MoFe4 [I4/m] by PBEsol+DMFT → largest screened d-shell local moment in the paramagnetic phase 1.687 Bohr magnetons, highest instantaneous on-site magnetic moment of the d electrons 2.304 Bohr magnetons